First-principles data

Within HSE06, a slab cut parallel to the (001) plane of TiGe (about 9 Å thick, with Si for the outermost Ti) is found to have a density of states within about 0.2 eV of the Fermi level of 0.396 states/eV per atom.

The (001) surface of Pt$_3$Si [Pnma, no. 62] (13.8 Å film) was studied in r2SCAN, where its density of states within about 0.2 eV of the Fermi level equals 0.416 states/eV per atom.

The (10-10) surface of ordered Ba$_{0.5}$Sr$_{0.5}$ [P-3m1, no. 164] (11.0 Å film) was studied in r²SCAN+SOC (remark: doubtful), where its density of states within about 0.2 eV of the Fermi level equals 1.716 states/eV per atom.

Within MS-B86bl, a (001) film of BaSnCuSe3 (about 9 Å thick (on the ordered crystal's own axes), with S for the outermost Se) is found to have a density of states within about 0.2 eV of the Fermi level of 0.597 states/eV per atom.